Calculated properties

- a-Si0.78Mg0.22O0.835N0.63: r2SCAN+rVV10 (remark: a learned potential made the glass) ρ 2.845 g/cm^3, Young's modulus (Y) 147 GPa, average cation coordination number 4.12, mean nearest-neighbour bond distance 1.781 Å, E_form -2.09 eV/atom